First-principles data

Compound  Symmetry  Case  Theory  Remark  Result
monoclinic ZnHgCd₃Se₅  Cm  -  PBE  doubtful: the gap is so narrow that the bands may be inverted  hole effective mass (harmonic mean over directions) 0.093 m0
trigonal SiSSe  P3m1  isolated sheet, 1L  PBEsol+D3(BJ)  doubtful  hole effective mass (harmonic mean over directions) 0.386 m0
rhombohedral InLu₃Ga₄O₁₂  R3  -  PBEsol  doubtful  hole effective mass (harmonic mean over directions) 2.860 m0
orthorhombic BiTl₂AsCl₈  Immm  -  PBEsol  -  hole effective mass (harmonic mean over directions) 0.492 m0
monoclinic GaIn₃Se₄  Pm  isolated sheet, 1L  r2SCAN+D3(BJ)  doubtful  hole effective mass (harmonic mean over directions) 5.891 m0
monoclinic Mo₂W₂S₇Se  Pm  -  LDA  -  hole effective mass (harmonic mean over directions) 0.702 m0
rhombohedral ZnPbSeTe  R3m  -  PBE+D3(BJ)  -  hole effective mass (harmonic mean over directions) 0.434 m0
rock-salt barium oxide  Fm3̄m  -  PBE  -  hole effective mass (harmonic mean over directions) 1.071 m0
tetragonal ZnPtO₂  P4/nmm  isolated sheet, 1L  PBE  -  hole effective mass (harmonic mean over directions) 1.288 m0
tetragonal Ti₂PbSrO₆  I4̄2m  -  PBE  doubtful  hole effective mass (harmonic mean over directions) 1.146 m0
rhombohedral InLu₂SbO₆  R3  -  PBE  -  hole effective mass (harmonic mean over directions) 2.449 m0; isotropic shear modulus μ (Hill approximation) 51.47 GPa; E_VRH 136.0 GPa; highest phonon frequency at q = 0 for the cell used in the calculation 574.6 cm-1; Poisson's ratio from the Hill-averaged bulk and shear moduli 0.321; polycrystalline longitudinal sound velocity 4.973 km s⁻¹
orthorhombic HfInCuO₄  Imma  -  LDA  -  hole effective mass (harmonic mean over directions) 2.094 m0
tetragonal Ag₂SrO₂  I4₁/amd  -  PBEsol  -  hole effective mass (harmonic mean over directions) 0.468 m0
Li2Sr6SbAsO12  R-3  -  PBEsol  -  hole effective mass (harmonic mean over directions) 2.061 m0; isotropic shear modulus μ (Hill approximation) 54.11 GPa; E_VRH 137.9 GPa; highest phonon frequency at q = 0 for the cell used in the calculation 670.6 cm-1; mixing energy relative to LiSr₃SbO₆ and LiSr₃AsO₆ in the R3̄c structure 1.661 meV atom⁻¹; Poisson's ratio from the Hill-averaged bulk and shear moduli 0.275